Relaxed structures from a DFT study of Ru on Si's site at the perfect 60° dislocation in Si (Fd-3m)

They can include metastable forms and reference structures, such as a clean host or a free molecule. Learned potentials proposed many of the starting structures, and made any amorphous part.

The defect in the dipole's cell (RuSi575), relaxed in r2SCAN:
576
Lattice="18.2425 -18.9558 -1.0481 21.6862 18.9558 0.6063 0 0 15.3992" pbc="T T T"
Si 23.808 -0.41 -0.173
Si 25.947 0.425 -0.171
Si 17.627 -2.762 -0.06
Si 19.819 -16.202 0.006
Si 22.106 -15.403 0.02
Si 15.478 -3.599 0.006
Si 22.105 -3.562 -0.032
Si 24.314 -2.743 -0.01
Si 15.475 -15.434 0.062
Si 15.633 -13.083 0.13
Si 22.273 -13.034 0.069
Si 17.84 -12.252 0.085
Si 24.547 -12.271 0.111
Si 17.888 -9.892 0.104
Si 24.594 -9.875 0.108
Si 20.099 -9.087 0.081
Si 13.498 -6.835 0.143
Si 20.047 -6.724 0.05
Si 26.843 -6.647 0.124
Si 15.64 -5.952 0.085
Si 22.259 -5.927 0.05
Si 29.097 -3.303 0.147
Si 11.298 -3.181 0.141
Si 13.536 -9.153 0.17
Si 26.85 -9.074 0.168
Si 29.096 -5.758 0.188
Si 11.336 -9.885 0.337
Si 31.536 -2.633 0.35
Si 10.893 -0.933 0.33
Si 32.213 -0.321 0.437
Si 9.127 -6.147 0.478
Si 38.79 -0.426 0.508
Si 34.491 0.4 0.509
Si 6.913 -6.792 0.598
Si 9.144 -3.861 0.584
Si 34.939 2.735 0.722
Si 4.99 -2.748 0.753
Si 30.75 3.855 0.83
Si 33.017 6.765 0.875
Si 5.434 -0.413 0.966
Si 7.709 0.308 1.037
Si 1.142 0.411 0.971
Si 30.8 6.134 0.994
Si 8.401 2.618 1.132
Si 28.598 9.857 1.13
Si 29.045 0.89 1.246
Si 10.844 3.288 1.342
Si 10.842 5.743 1.296
Si 26.44 6.794 1.323
Si 13.088 9.06 1.316
Si 26.402 9.12 1.296
Si 24.302 13.066 1.347
Si 28.625 3.124 1.4
Si 17.679 5.911 1.433
Si 24.296 5.932 1.397
Si 13.095 6.633 1.361
Si 19.89 6.707 1.432
Si 19.838 9.071 1.4
Si 15.344 9.861 1.374
Si 22.049 9.875 1.375
Si 22.096 12.235 1.393
Si 15.39 12.257 1.37
Si 17.664 13.02 1.411
Si 24.457 15.417 1.416
Si 15.626 2.724 1.496
Si 22.334 2.75 1.536
Si 17.836 3.545 1.515
Si 24.494 3.585 1.463
Si 17.83 15.388 1.459
Si 20.116 16.186 1.473
Si 13.976 -0.459 1.674
Si 20.538 -0.412 1.732
Si 16.115 0.387 1.664
Si 22.714 0.406 1.742
Si 27.164 -0.316 1.773
Si 18.754 -15.401 1.942
Si 18.757 -3.568 1.881
Si 25.541 -3.504 1.948
Si 14.377 -2.809 1.926
Si 20.941 -2.76 1.871
Si 16.516 -16.239 1.964
Si 18.927 -13.04 1.999
Si 21.166 -12.239 1.995
Si 21.218 -9.872 2.005
Si 16.793 -9.099 2.034
Si 23.456 -9.082 2.023
Si 16.737 -6.745 2.011
Si 23.418 -6.703 1.987
Si 18.921 -5.929 1.967
Si 25.652 -5.887 2.026
Si 12.364 -3.908 2.046
Si 27.785 -2.62 2.011
Si 14.574 -12.263 2.063
Si 14.609 -9.926 2.092
Si 27.974 -9.922 2.112
Si 30.229 -6.62 2.138
Si 12.434 -6.191 2.121
Si 32.519 -5.881 2.244
Si 10.235 -9.164 2.301
Si 32.64 -3.494 2.281
Si 34.986 -2.762 2.345
Si 31.187 0.695 2.284
Si 10.229 -6.864 2.364
Si 35.492 -0.43 2.43
Si 5.865 -5.968 2.546
Si 8.125 -2.954 2.545
Si 37.764 0.38 2.451
Si 5.939 -3.641 2.645
Si 31.713 2.947 2.719
Si 33.929 3.618 2.655
Si 10.846 -0.899 2.775
Si 34.053 5.945 2.769
Si 2.187 -0.399 2.895
Si 4.477 0.404 2.934
Si 8.568 -0.672 2.957
Si 4.953 2.741 2.992
Si 29.709 6.828 2.972
Si 29.696 9.13 3.031
Si 7.3 3.464 3.058
Si 7.42 5.856 3.092
Si 27.54 6.063 3.245
Si 9.709 6.598 3.198
Si 11.963 9.902 3.222
Si 25.312 9.926 3.217
Si 12.152 2.623 3.322
Si 14.287 5.876 3.307
Si 16.522 6.69 3.345
Si 23.192 6.726 3.319
Si 16.483 9.07 3.308
Si 23.138 9.08 3.293
Si 18.722 9.858 3.325
Si 18.773 12.226 3.333
Si 25.346 12.254 3.254
Si 21.014 13.027 3.329
Si 25.553 2.794 3.425
Si 14.399 3.493 3.385
Si 21.188 3.557 3.443
Si 27.626 3.747 3.405
Si 21.009 5.915 3.364
Si 21.189 15.388 3.386
Si 23.432 16.219 3.369
Si 12.69 0.304 3.502
Si 19.002 2.748 3.46
Si 17.222 -0.424 3.633
Si 19.385 0.4 3.627
Si 23.92 -0.392 3.691
Si 26.085 0.485 3.698
Si 22.109 -3.555 3.818
Si 17.636 -2.767 3.796
Si 24.324 -2.74 3.843
Si 19.822 -16.2 3.855
Si 15.455 -15.432 3.892
Si 22.104 -15.396 3.868
Si 22.271 -13.03 3.918
Si 17.839 -12.253 3.932
Si 20.1 -9.086 3.928
Si 20.049 -6.721 3.897
Si 15.64 -5.957 3.941
Si 22.262 -5.923 3.898
Si 15.489 -3.602 3.851
Si 11.222 -3 3.855
Si 15.628 -13.079 3.967
Si 24.545 -12.268 3.958
Si 17.887 -9.892 3.952
Si 24.592 -9.875 3.957
Si 26.848 -9.077 4.017
Si 13.512 -6.873 4.047
Si 26.838 -6.652 3.973
Si 29.09 -5.766 4.035
Si 29.08 -3.317 3.988
Si 13.542 -9.184 4.051
Si 11.336 -9.905 4.193
Si 31.506 -2.646 4.19
Si 32.072 -0.313 4.22
Si 9.137 -6.098 4.316
Si 34.408 0.407 4.327
Si 6.923 -6.756 4.442
Si 9.136 -3.799 4.41
Si 38.802 -0.433 4.362
Si 34.907 2.737 4.546
Si 5.015 -2.751 4.618
Si 33.012 6.742 4.731
Si 1.131 0.415 4.814
Si 30.796 3.784 4.751
Si 5.534 -0.425 4.857
Si 30.798 6.082 4.855
Si 7.879 0.287 4.974
Si 8.433 2.624 4.993
Si 28.599 9.892 4.98
Si 26.42 6.866 5.136
Si 26.392 9.174 5.128
Si 10.859 3.297 5.2
Si 10.848 5.747 5.151
Si 24.295 5.943 5.241
Si 13.099 6.635 5.212
Si 13.089 9.06 5.167
Si 15.345 9.859 5.225
Si 22.05 9.877 5.226
Si 22.098 12.237 5.245
Si 15.393 12.251 5.223
Si 24.308 13.061 5.205
Si 15.616 2.725 5.343
Si 28.719 2.987 5.337
Si 24.445 3.588 5.335
Si 17.675 5.908 5.285
Si 19.888 6.705 5.285
Si 19.838 9.071 5.251
Si 17.667 13.014 5.261
Si 17.834 15.38 5.309
Si 24.472 15.416 5.278
Si 20.117 16.182 5.321
Si 22.299 2.754 5.389
Si 17.833 3.54 5.365
Si 13.844 -0.503 5.498
Si 16.011 0.376 5.5
Si 20.55 -0.414 5.563
Si 22.712 0.41 5.558
Si 18.761 -3.572 5.735
Si 20.944 -2.761 5.722
Si 27.244 -0.321 5.688
Si 16.505 -16.234 5.798
Si 18.749 -15.403 5.787
Si 18.925 -13.043 5.848
Si 21.165 -12.242 5.846
Si 23.416 -6.705 5.838
Si 18.93 -5.93 5.818
Si 12.293 -3.738 5.809
Si 25.54 -3.508 5.801
Si 14.38 -2.812 5.763
Si 14.593 -12.276 5.918
Si 21.216 -9.873 5.855
Si 16.801 -9.096 5.885
Si 23.455 -9.086 5.873
Si 16.746 -6.742 5.861
Si 12.387 -6.064 5.937
Si 25.65 -5.891 5.878
Si 27.787 -2.639 5.865
Si 14.629 -9.95 5.952
Si 27.975 -9.918 5.962
Si 30.229 -6.615 5.988
Si 10.24 -9.145 6.141
Si 32.519 -5.875 6.09
Si 32.64 -3.485 6.122
Si 10.221 -6.842 6.203
Si 34.986 -2.759 6.186
Si 35.465 -0.423 6.246
Si 31.367 0.653 6.225
Si 37.751 0.383 6.283
Si 5.882 -5.958 6.405
Si 8.186 -2.951 6.419
Si 29.089 0.883 6.409
Si 5.982 -3.628 6.511
Si 33.999 3.624 6.526
Si 31.812 2.937 6.616
Si 34.072 5.95 6.623
Si 2.165 -0.397 6.727
Si 4.436 0.415 6.745
Si 4.95 2.746 6.834
Si 29.707 6.851 6.808
Si 8.769 -0.727 6.915
Si 7.299 3.478 6.9
Si 7.418 5.865 6.938
Si 29.7 9.15 6.871
Si 9.708 6.604 7.047
Si 27.568 3.901 7.134
Si 27.501 6.182 7.059
Si 23.142 9.084 7.145
Si 11.963 9.905 7.073
Si 25.322 9.919 7.084
Si 25.36 12.253 7.113
Si 12.155 2.593 7.181
Si 14.397 3.483 7.239
Si 14.284 5.869 7.16
Si 21.014 5.915 7.216
Si 16.519 6.686 7.198
Si 23.199 6.73 7.171
Si 16.481 9.067 7.16
Si 18.72 9.855 7.176
Si 18.771 12.224 7.186
Si 21.01 13.025 7.18
Si 21.181 15.385 7.236
Si 23.418 16.22 7.213
Si 18.997 2.747 7.315
Si 25.56 2.795 7.259
Si 21.18 3.556 7.304
Si 17.221 -0.419 7.448
Si 12.754 0.278 7.426
Si 23.823 -0.4 7.525
Si 19.398 0.4 7.458
Si 25.962 0.445 7.518
Si 17.628 -2.761 7.64
Si 19.818 -16.202 7.704
Si 22.105 -15.404 7.719
Si 22.26 -5.925 7.75
Si 15.479 -3.597 7.706
Si 22.107 -3.559 7.668
Si 24.315 -2.737 7.69
Si 15.491 -15.434 7.754
Si 15.638 -13.082 7.828
Si 22.272 -13.035 7.769
Si 17.843 -12.25 7.784
Si 24.547 -12.271 7.811
Si 17.89 -9.891 7.803
Si 24.593 -9.876 7.808
Si 20.101 -9.086 7.78
Si 13.5 -6.832 7.843
Si 20.049 -6.722 7.75
Si 26.842 -6.649 7.824
Si 15.642 -5.95 7.785
Si 29.094 -3.304 7.844
Si 11.299 -3.179 7.841
Si 13.541 -9.15 7.871
Si 26.85 -9.075 7.868
Si 29.095 -5.758 7.888
Si 11.342 -9.879 8.037
Si 31.537 -2.638 8.047
Si 10.892 -0.931 8.03
Si 32.228 -0.331 8.142
Si 9.128 -6.142 8.179
Si 38.789 -0.426 8.212
Si 34.503 0.394 8.211
Si 6.913 -6.784 8.3
Si 9.144 -3.857 8.285
Si 34.963 2.728 8.408
Si 4.99 -2.748 8.454
Si 30.795 3.85 8.574
Si 33.027 6.771 8.572
Si 5.433 -0.413 8.667
Si 7.709 0.308 8.737
Si 1.141 0.41 8.672
Si 30.812 6.134 8.692
Si 8.4 2.618 8.832
Si 28.597 9.867 8.836
Si 29.043 0.925 8.854
Si 28.642 3.175 9.031
Si 10.844 3.289 9.042
Si 10.842 5.743 8.996
Si 26.432 6.832 9.031
Si 13.088 9.06 9.017
Si 26.395 9.146 9.004
Si 17.679 5.911 9.135
Si 24.296 5.938 9.097
Si 13.095 6.633 9.061
Si 19.89 6.708 9.134
Si 19.838 9.071 9.101
Si 15.344 9.861 9.075
Si 22.049 9.877 9.076
Si 22.096 12.236 9.094
Si 15.39 12.257 9.073
Si 17.665 13.02 9.112
Si 24.303 13.064 9.051
Si 24.457 15.416 9.118
Si 15.627 2.725 9.198
Si 22.311 2.75 9.245
Si 17.836 3.546 9.22
Si 24.46 3.585 9.178
Si 17.829 15.388 9.161
Si 20.116 16.186 9.173
Si 13.976 -0.458 9.375
Si 20.542 -0.412 9.431
Si 16.115 0.387 9.365
Si 22.719 0.408 9.442
Si 27.187 -0.287 9.467
Si 18.756 -15.4 9.642
Si 18.758 -3.567 9.581
Si 25.546 -3.495 9.647
Si 14.377 -2.808 9.626
Si 20.943 -2.759 9.572
Si 16.519 -16.239 9.664
Si 18.928 -13.04 9.699
Si 21.167 -12.238 9.695
Si 21.219 -9.87 9.705
Si 16.796 -9.097 9.734
Si 23.458 -9.08 9.723
Si 16.739 -6.744 9.711
Si 23.421 -6.699 9.687
Si 18.923 -5.928 9.667
Si 25.655 -5.881 9.725
Si 12.365 -3.907 9.745
Si 27.787 -2.603 9.706
Si 14.58 -12.261 9.761
Si 14.613 -9.924 9.792
Si 27.974 -9.921 9.812
Si 30.228 -6.617 9.839
Si 12.436 -6.189 9.82
Si 32.518 -5.878 9.946
Si 10.238 -9.161 10.001
Si 32.636 -3.489 9.985
Si 34.983 -2.761 10.047
Si 31.17 0.71 9.958
Si 10.23 -6.862 10.064
Si 35.485 -0.428 10.142
Si 5.865 -5.966 10.25
Si 8.125 -2.954 10.246
Si 37.76 0.38 10.156
Si 5.938 -3.639 10.347
Si 33.986 3.617 10.348
Si 31.792 2.929 10.409
Si 10.846 -0.899 10.476
Si 34.062 5.946 10.465
Si 2.187 -0.399 10.597
Si 4.476 0.404 10.635
Si 8.567 -0.672 10.658
Si 4.951 2.741 10.692
Si 29.719 6.831 10.669
Si 29.7 9.133 10.732
Si 7.299 3.464 10.759
Si 7.42 5.856 10.793
Si 27.544 6.083 10.938
Si 9.709 6.598 10.898
Si 11.962 9.903 10.923
Si 25.312 9.926 10.933
Si 12.151 2.623 11.023
Si 27.623 3.765 11.043
Si 14.287 5.876 11.007
Si 16.522 6.69 11.046
Si 23.193 6.727 11.022
Si 16.483 9.07 11.009
Si 23.138 9.081 10.995
Si 18.722 9.858 11.026
Si 18.773 12.227 11.034
Si 25.346 12.254 10.962
Si 21.014 13.027 11.03
Si 25.557 2.803 11.122
Si 14.399 3.493 11.086
Si 21.01 5.915 11.065
Si 21.189 15.388 11.087
Si 23.432 16.219 11.07
Si 12.69 0.304 11.203
Si 19.004 2.748 11.167
Si 21.19 3.558 11.157
Si 17.224 -0.424 11.332
Si 19.387 0.401 11.327
Si 23.934 -0.384 11.39
Si 26.101 0.5 11.398
Si 22.114 -3.551 11.518
Si 17.636 -2.767 11.496
Si 24.329 -2.733 11.543
Si 19.819 -16.198 11.557
Si 15.465 -15.433 11.597
Si 22.103 -15.396 11.569
Si 22.271 -13.029 11.618
Si 17.84 -12.252 11.633
Si 20.102 -9.084 11.628
Si 20.052 -6.718 11.597
Si 15.64 -5.958 11.641
Si 22.265 -5.919 11.598
Si 15.489 -3.603 11.551
Si 11.221 -3.001 11.555
Si 15.629 -13.078 11.668
Si 24.545 -12.267 11.658
Si 17.889 -9.891 11.652
Si 24.593 -9.873 11.656
Si 26.848 -9.074 11.717
Si 13.512 -6.874 11.747
Si 26.839 -6.648 11.673
Si 29.088 -5.759 11.735
Si 29.079 -3.306 11.689
Si 13.543 -9.185 11.75
Si 11.337 -9.908 11.892
Si 31.498 -2.631 11.891
Si 32.023 -0.286 11.924
Si 9.136 -6.1 12.017
Si 34.381 0.413 12.031
Si 6.922 -6.76 12.143
Si 9.136 -3.801 12.11
Si 38.801 -0.432 12.064
Si 5.015 -2.75 12.32
Si 34.922 2.734 12.254
Si 30.853 3.773 12.405
Si 33.014 6.74 12.425
Si 1.13 0.417 12.516
Si 5.535 -0.425 12.557
Si 30.803 6.074 12.551
Si 7.879 0.287 12.675
Si 8.433 2.624 12.692
Si 28.599 9.887 12.68
Si 26.4 9.153 12.836
Si 28.758 3.021 12.946
Si 10.858 3.297 12.9
Si 10.848 5.747 12.851
Si 24.301 5.942 12.94
Si 13.099 6.635 12.912
Si 26.437 6.837 12.858
Si 13.089 9.061 12.867
Si 15.345 9.86 12.926
Si 22.05 9.875 12.928
Si 22.098 12.236 12.946
Si 15.392 12.252 12.924
Si 24.308 13.061 12.909
Si 15.616 2.723 13.044
Si 24.485 3.597 13.047
Si 17.676 5.907 12.985
Si 19.889 6.705 12.986
Si 19.838 9.07 12.952
Si 17.666 13.015 12.962
Si 17.833 15.381 13.011
Si 24.472 15.416 12.98
Si 20.116 16.183 13.022
Si 22.329 2.757 13.097
Si 17.832 3.539 13.068
Si 13.844 -0.505 13.197
Si 16.011 0.375 13.199
Si 20.555 -0.412 13.26
Si 22.719 0.411 13.257
Si 18.763 -3.571 13.434
Si 20.945 -2.76 13.421
Si 27.246 -0.295 13.406
Si 16.503 -16.234 13.508
Si 18.747 -15.403 13.491
Si 18.924 -13.042 13.549
Si 21.165 -12.24 13.546
Si 23.419 -6.7 13.537
Si 18.93 -5.93 13.518
Si 12.29 -3.743 13.509
Si 25.55 -3.495 13.501
Si 14.377 -2.815 13.463
Si 14.592 -12.275 13.618
Si 21.217 -9.871 13.555
Si 16.801 -9.096 13.585
Si 23.457 -9.082 13.573
Si 16.747 -6.741 13.561
Si 12.383 -6.07 13.636
Si 25.655 -5.882 13.577
Si 27.799 -2.614 13.57
Si 14.629 -9.95 13.652
Si 27.975 -9.917 13.661
Si 30.228 -6.613 13.686
Si 10.231 -9.159 13.84
Si 32.517 -5.869 13.788
Si 32.636 -3.477 13.821
Si 10.217 -6.854 13.902
Si 34.983 -2.755 13.887
Si 35.454 -0.417 13.944
Si 31.319 0.686 13.94
Si 37.745 0.385 13.983
Si 5.882 -5.961 14.105
Si 8.186 -2.953 14.119
Si 5.983 -3.631 14.21
Si 29.032 0.978 14.182
Si 34.001 3.629 14.225
Si 31.813 2.951 14.311
Si 34.07 5.954 14.323
Si 2.167 -0.395 14.426
Si 4.437 0.416 14.445
Si 4.951 2.747 14.534
Si 29.69 6.812 14.502
Si 8.769 -0.728 14.615
Si 7.299 3.479 14.599
Si 7.418 5.866 14.637
Si 29.692 9.124 14.566
Si 9.708 6.605 14.746
Ru 27.693 3.773 14.821
Si 27.501 6.043 14.767
Si 23.144 9.08 14.845
Si 11.963 9.907 14.771
Si 25.328 9.908 14.785
Si 25.363 12.245 14.814
Si 12.154 2.592 14.881
Si 14.396 3.483 14.938
Si 14.284 5.868 14.859
Si 21.018 5.914 14.914
Si 16.518 6.686 14.896
Si 23.202 6.726 14.87
Si 16.481 9.066 14.859
Si 18.719 9.855 14.875
Si 18.77 12.223 14.885
Si 21.009 13.024 14.879
Si 21.181 15.385 14.935
Si 23.418 16.222 14.912
Si 19.005 2.747 15.013
Si 25.652 2.796 14.953
Si 21.191 3.554 15.002
Si 17.222 -0.42 15.147
Si 12.753 0.277 15.125
Si 19.399 0.399 15.156
